First-principles data

SrZrN2 (R-3m), +2.4% biaxial strain in the (0001) plane | HSE06 | atomic volume 15.0 Å^3/atom
H1 La1 Se1 Te1 (Pm, no. 6) | N12-SX | atomic volume 27.7 Å^3/atom